{"formula": "the reaction Ru(CH2CHCHCH2)(CO)* → Ru(CO)* + CH2CHCHCH2* on Ru(0001)", "xc": "harmonic transition-state theory on rev-vdW-DF2", "remark": "this method missed its lab check on barriers", "log10 k_fwd (s⁻¹) at 200 °C": 6.9, "log10 k_fwd (s⁻¹) at 300 °C": 7.9, "log10 k_fwd (s⁻¹) at 400 °C": 8.7, "log10 of the reverse rate constant in s⁻¹ at 300 °C, per site at unit coverages": 9.3}